DFT results

According to DFT (PBEsol), the (112) surface plane of Zr$_3$V$_2$CrAs$_3$ (space group I4/mmm, #139) has a surface formation energy of 1.71 J m-2.
According to DFT (r2SCAN), the (110) surface of TaNiAs (space group Pnma) (no spin) has a surface formation energy of 1.55 J m-2.